r2SCAN+rVV10 gives strontium beryllium arsenide (Sr2BeAs2) (Ibam) a ΔE_f of -1.1 eV/atom.
DFT (r2SCAN) predicts that calcium zinc sulfide (CaZnS2) (Pna2_1) has a rigidity modulus of 32 GPa and a Young's modulus of 79 GPa.
hybrid DFT (HSE06) gives Cu3AuTiS4 (P-43m) a calculated minimum direct band gap of 2.28 eV, a ρ of 5.53 g/cm^3 and a formation energy with respect to competing phases of 73 meV atom⁻¹.
G0W0@r2SCAN (with r2SCAN's spin-orbit coupling added) gives Li2TeO4 (lithium tellurate) (P2_1/c) a minimum vertical band gap from one-shot GW with spin-orbit coupling of 4.85 eV and a calculated energy difference between the lowest direct and fundamental quasiparticle gaps (G₀W₀ including spin–orbit coupling) of 0.00 eV.
r2SCAN+U+rVV10 gives GeV2F12 (P2_1) a rigidity modulus of 19 GPa and a Young's modulus of 46 GPa.
r2SCAN+rVV10 predicts that LiCdBi intermetallic (F-43m) has a ρ of 6.88 g/cm^3, a formation energy with respect to competing phases of -38 meV atom⁻¹, an E_coh per atom of 2.15 eV/atom and a D(E_F) of 0.00 per eV per atom.
hybrid DFT (HSE06) gives KLa2CuMo4O16 (P1) a calculated electronic band gap of 2.8 eV.
DFT (r2SCAN) predicts that Hf3Zr4TaC4N4 (R-3m) has a V/N of 12 Å3/atom.
DFT (r2SCAN) gives Fe18CoGa4Te4 (P4/mmm) a bulk modulus B_0 of 103 GPa.
DFT (r2SCAN) predicts that Gd3Mg2Si3O11N (I-4) has a bulk modulus B_0 of 165 GPa.
HSE06 (on a learned potential's structures, which DFT didn't relax again where its forces were small, with any size correction from that potential's own relaxations, and in HSE06's lattice) predicts that La2Mn2O3Se2 (I4/mmm) (remark: here with no correction for the supercell's size) has a HSE06 migration barrier of interstitial Cu along the lowest-energy path of 0.33 eV.
DFT (r2SCAN) predicts that WRe2Fe2CoP3 (Pnma) has a bulk modulus B_0 of 303 GPa.
DFT (r2SCAN) predicts that zinc hafnium nitride (Zn19Hf20N40) (Cm) has a rigidity modulus of 85 GPa and a Young's modulus of 220 GPa.
the study of adsorption in HSE06 (starting from r2SCAN's structures) predicts that a (10-10) slab of potassium palladium carbide (K2PdC2) (P-3m1) (slab: large) has a hydrogen adsorption energy calculated with the HSE06 hybrid functional of 0.68 eV.
DFT (r2SCAN) gives titanium chromium boride (TiCr2B4) (Immm) a ΔE_f of -0.7 eV/atom.
DFT (r2SCAN) predicts that bismuth magnesium telluride (BiMgTe) (R-3m) has a ρ of 5.58 g/cm^3, a formation energy with respect to competing phases of 83 meV atom⁻¹, an E_coh per atom of 2.71 eV/atom and a D(E_F) of 0.01 per eV per atom.
DFT (r2SCAN) predicts that SrCuAl3 intermetallic (I4mm) has a V/N of 20 Å3/atom.
r2SCAN+rVV10 predicts that Ta7S (P4/nmm) has a ρ of 15.35 g/cm^3, an E_coh per atom of 7.95 eV/atom and a D(E_F) of 0.88 per eV per atom.
DFT (r2SCAN) predicts that CaCu2(BO3)2 (I-42m) has a maximum local magnetic moment of 0.66 Bohr magnetons, a spontaneous magnetization of 0.00 T and an energetic preference for ferromagnetism over the lowest-lying alternative ordering of -18 meV per magnetic atom.
r2SCAN+rVV10 predicts that europium titanium tungsten sulfide (EuTiW17S35) (P3m1) has a ΔE_f of -0.9 eV/atom.
r2SCAN+rVV10 gives KSiTe2 (P-421c) a ρ of 3.65 g/cm^3, a formation energy with respect to competing phases of 39 meV atom⁻¹ and an E_coh per atom of 3.26 eV/atom.
r2SCAN, without spin-orbit coupling, over all directions predicts that Li2ZnGeS4 (Pmn21) has a m_e* of 0.46 m_e.
DFT (r2SCAN) gives strontium zinc tantalum oxide (Sr4Zn2Ta2O11) (Cm) a ΔE_f of -2.9 eV/atom.
r2SCAN+rVV10 predicts that ThTe2 (thorium ditelluride) (P-3m1) has a V/N of 40 Å3/atom.
the study of adsorption in HSE06+D4 (starting from r2SCAN's structures) gives the (100) surface of Mg3MoN4 (I-43m) (slab: large) a ΔE_ads of H (HSE06-D4) of -0.75 eV.
DFT (r2SCAN) gives CuRu2I6 (Cm) a ρ of 6.35 g/cm^3, an E_coh per atom of 2.80 eV/atom and a D(E_F) of 0.64 per eV per atom.
r2SCAN+U predicts that lead lanthanum copper oxide (PbLa7Cu16O32) (P1) (remark: the magnetic order is undecided) has a maximum local magnetic moment of 0.63 Bohr magnetons, a spontaneous magnetization of 0.12 T and an energetic preference for ferromagnetism over the lowest-lying alternative ordering of 0.0 meV per magnetic atom.
DFT (r2SCAN) predicts that CdSc4Hf(AsO4)6(110) surface (Imm2) has a surface energy σ of 0.9 J/m2.
hybrid DFT (HSE06) predicts that luzonite-type In0.25Ga0.75P (P-43m) has a V/N of 22 Å3/atom.
DFT (r2SCAN) gives KAg3GaTa3O12 (R-3m) a ΔE_f of -2.0 eV/atom.
DFT (r2SCAN) predicts that Th3P4-type Pa3As4 has a maximum local magnetic moment of 0.73 Bohr magnetons, a spontaneous magnetization of 0.21 T, an absolute spin polarisation at the Fermi level of 87 % and an energetic preference for ferromagnetism over the lowest-lying alternative ordering of 6 meV per magnetic atom.
DFT (r2SCAN) gives Tm2ZrNi2 intermetallic (Pnnm) (remark: 4f levels left out) a calculated electronic band gap of 0.0 eV.